Calculated properties

- orthorhombic antimony selenide (space group Pnma): G0W0 from r2SCAN (with r2SCAN's spin-orbit coupling added) theoretical excess of the least direct gap over the band gap by G0W0 with spin-orbit coupling 0.02 eV
- LiAlGeSiN4 (space group Pc): G0W0 from r2SCAN (with r2SCAN's spin-orbit coupling added) theoretical excess of the least direct gap over the band gap by G0W0 with spin-orbit coupling 0.30 eV